DFT results

We ran r²SCAN+U+rVV10 on Mn₉Co₄O₂₆ in No. 150 (remark: the magnetic order is undecided) and found that its largest atomic moment is 2.68 μB, its magnetisation is 0.81 T and its lead of parallel spins over the best other order is -1 meV per magnetic atom. When the (001) Ga₂Pt₄Cr surface in No. 62 is calculated with r2SCAN (remark: on (001), O next to Ga and Pt, H to Pt), the energy of H2O's fragments side by side in r2SCAN is -0.25 eV. We ran r2SCAN on SnCr₃C₆SbTe₂ in No. 156 and found that its density is 4.95 g/cm³, its energy above competing phases is 66 meV/atom, its cohesive energy is 5.20 eV/atom and its states at Fermi level is 0.22 per eV per atom. When In₄HgSe₃ in No. 31 is calculated with r²SCAN+rVV10, the density is 5.78 g/cm³, the energy above competing phases is 124 meV/atom, the cohesive energy is 2.80 eV/atom and the states at Fermi level is 0.01 per eV per atom. We ran PBE0 on LaSbO3 in Pnma and found that its calculated band gap is 4.08 eV. When Au₄MgBa₃ in No. 63 is calculated with r2SCAN, the bulk modulus is 39 GPa. We ran r2SCAN on Zr₃YN₅ in No. 8 and found that its net moment is 0.00 μB/atom. We ran r²SCAN+rVV10 on the (001) WTaTe surface in No. 129 and found that its work function is 4.09 eV.